First-principles data

trigonal CuPS (space group No. 144) by r2SCAN+rVV10 → V/N 17 Å^3/atom
Zn(OH)2·H2O (space group P1) by DFT-HSE06 → calculated Eg^dir 5.18 eV
monoclinic TiV₂O₇ (space group No. 5) by r2SCAN+U → mass per unit volume 3.64 g/cm3, formation energy with respect to competing phases 70 meV atom⁻¹
TaVSn2Sb2 (space group F222) by DFT-r2SCAN → mass per unit volume 9.26 g/cm3, formation energy with respect to competing phases 92 meV atom⁻¹, cohesive energy 4.07 eV/atom, DOS at the Fermi level 0.38 per eV per atom